DFT results

MACE-MPA-0 (machine-learned potential) run on Rb3KCu4O4 [Imm2, #44] finished: bulk modulus B = 27 GPa
HISS run on LiYSTe [P3m1, #156] finished: bulk modulus B = 43 GPa